Computed values

DFT (r2SCAN) run on D022 TiAl3, Rh_i defect finished: volume that one added Rh atom takes up = 22.2 Å³, change of the cell's net moment with one Rh atom added = 0.00 μB